{"formula": "N₈Sn₆Sr", "sg": "No. 44", "xc": "MACE-MPA-0 (machine-learned potential)", "volume [Å³/atom]": 20}